DFT results

| Formula | Symmetry | Functional | Theoretical energy gap [eV] | experimental value |
|---|---|---|---|---|
| Fr2AgSbI6 | Fm-3m | DFT-HSE06 | 0.9 | - |
| Sr2PdMoO6 | C2/m | DFT-HSE06 | 2.5 | - |
| Ir2Si | Fm-3m | DFT-HSE06 | 0.0 | - |
| orthorhombic AuGaTe₂ | Pna2₁ | r²SCAN+rVV10 | 0.0 | - |
| cubic Cs₂CdSnBr₆ | Fm3̄m | DFT-HSE06 | 1.8 | - |
| orthorhombic indium(III) molybdate | - | DFT-HSE06 | 5.5 | - |
| orthorhombic Y₃AlS | Pnma | r²SCAN+rVV10 | 0.0 | - |
| TlBa2LaF8 | I-4m2 | DFT-HSE06 | 6.2 | - |
| monoclinic discandium trisulfide | C2/m | DFT-HSE06 | 1.9 | Sc2S3 (Fddd): band gap 2.8 eV |
| Na2MgCo3O8 | C2/m | DFT-HSE06 | 2.8 | - |
| Sc4MgAg2Zn | R-3m | DFT-r2SCAN | 0.0 | - |
| FePdSbO6 | P-31c | DFT-HSE06 | 2.8 | - |
| triclinic Ba₃Fe₃N₅ | P1̄ | DFT-HSE06 | 0.4 | - |
| tetragonal Rb₂PaTaO₆ | P4mm | DFT-r2SCAN | 3.4 | - |
| orthorhombic NaCdAs | Pnma | DFT-HSE06 | 0.2 | - |
| monoclinic BaNiRuO₆ | C2 | DFT-HSE06 | 1.3 | - |
| trigonal MnSiF₆·6H₂O | P3̄ | DFT-HSE06 | 5.3 | - |
| orthorhombic RhSn₄ | Ccce | DFT-r2SCAN | 0.0 | - |
| tetragonal CoNiZn₆ | I4/mmm | DFT-r2SCAN | 0.0 | - |
| rhombohedral HgBHS | R3m | DFT-HSE06 | 0.0 | - |
| monoclinic Ag₃US₄ | P2/c | DFT-r2SCAN | 0.3 | - |
| hexagonal K₂NaSb | P6₃/mmc | DFT-HSE06 | 1.0 | - |
| monoclinic C₁₂H₁₄CdCl₄N₂ | P2₁/c | DFT-HSE06 | 4.3 | - |
| tetragonal NaLaTiO₄ | P4/nmm | DFT-HSE06 | 4.2 | - |